First-principles data

r2SCAN+rVV10 predicts that LiCdInSe₃ (Cm) has a net magnetic moment of 0.00 μB per atom. r2SCAN gives orthorhombic CaVO₃ a volume of 10.7 Å³ per atom. HSE06 predicts that CuSiON (Cmce) has a volume of 12.1 Å³ per atom. r2SCAN predicts that TbZrPt6 (P4/mmm) has a volume of 16.7 Å³ per atom. HSE06 gives NaBeSb (P6₃/mmc) a computed least direct gap of 2.13 eV. r2SCAN gives LaCu₃S₃ (R-3) a formation energy of -1.03 eV per atom. Boltzmann equation in r2SCAN predicts that Zn2PN3 (Cmc21) has a share of the lattice thermal conductivity that is tunnelling between modes at 300 K by the Boltzmann equation in r2SCAN of 1.00 %, a ratio of the best direction's lattice thermal conductivity to the worst's at 300 K by the Boltzmann equation in r2SCAN of 1.26, a lattice thermal conductivity in its worst direction at 300 K by the Boltzmann equation in r2SCAN of 26.75 W/(m K), a mean width of the phonons, as a share of their frequency, at 300 K by the Boltzmann equation in r2SCAN of 1.10 % and a mean lattice thermal conductivity in r2SCAN at 300 K of 30.0 W/(m K). r2SCAN gives Ca₂NdTaO₆ (P2₁) (remark: 4f moments left out) a net magnetic moment of 0.00 μB per atom. r2SCAN predicts that Na₄Zn₃S₅ (Pnma) has a formation energy of -1.15 eV per atom. at 0 K, r2SCAN gives K2NaTiOF5 (I4) a largest clamped Pockels coefficient r of 2.64 pm/V, a largest clamped n³r over the permittivity along the field of 1.33 pm/V and a clamped n³r in the best direction of 9.4 pm/V. r2SCAN predicts that VSBr (I-4m2) (remark: the magnetic order is undecided) has a net magnetic moment of 0.00 μB per atom. MPB, on r2SCAN with the gap of HSE06 predicts that β-NaFeO2-type magnesium silicon nitride (gap: HSE06) has a shortest wavelength at which a waveguide's dispersion is anomalous of 555 nm.